Computed values

## MnMgCl₄ in #10
r²SCAN results
theoretical E_g: 3.07 eV

## FeMnLa₃Sb₃O₁₄ in #166
GGA-PBEsol results
theoretical E_g: 0.00 eV